AgAuSr [Pnma], Sr-site Ca (CaSr), 1 out of 8 by HSE06 hybrid DFT => density of states within about 0.4 eV of the Fermi energy 0.298 states/eV per atom
PbCdRbCs [Ama2] by PBEsol+D3(BJ) (remark: doubtful: it includes the strain energy of another functional's geometry) => heat of formation -0.1 eV atom⁻¹
ZnCdMgSe3 [P63mc] by GGA-PBEsol => lowest q = 0 optical phonon frequency ν_opt (minus sign if imaginary) 22.03 cm⁻¹
SnHfSe3 [P21/m], sheet, 2 layers by HSE06 hybrid DFT => computed direct band gap 0.733 eV
Pd3Co [P4/mmm], (110) slab, film thickness 5.7 Å by GGA-PBEsol => magnetic moment 0.7 μ_B/atom
wolframite-type NbScO4, Nb-site Hf (HfNb), 1 out of 4 by r2SCAN meta-GGA => total magnetization of the cell 1 μB, maximum atom-resolved spin moment 0.139 μB
AlB2-type TaB2 [P6/mmm], (11-20) surface, 6.2 Å film by r2SCAN meta-GGA => average nearest-neighbor distance 1.979 Å, geometric slab thickness excluding atomic radii 4.679 Å, minimum distance between any two atoms 1.751 Å
La3PAs2 [Immm], (010) slab, film thickness 12.1 Å by r2SCAN meta-GGA => average nearest-neighbor distance 3.007 Å, geometric slab thickness excluding atomic radii 9.217 Å, minimum distance between any two atoms 2.953 Å
Ir3FeHf4 [I4/mmm], neutral Ir on the Hf site (IrHf), 32-atom supercell by GGA-PBEsol (remark: doubtful) => total magnetization of the cell 5.62 μB
CoRu4Mo [P-6m2], (11-20) slab, film thickness 6.7 Å by r2SCAN+rVV10 => WF 4.4 eV
MgMoIr2 [P4/mmm], W substituting for Mo, 1 in 8 by r2SCAN meta-GGA => unit-cell parameter a 2.864 Å, unit-cell parameter c 7.266 Å, average bond length at the dopant site (12 nearest neighbors) 2.751 Å, lattice volume change on a per-atom basis 0.099 %
Mo5B2P [Fmmm], B-site Ga (GaB), 1 out of 8 by r2SCAN-L (remark: doubtful: it includes the strain energy of another functional's geometry) => ΔE_sub 2.2 eV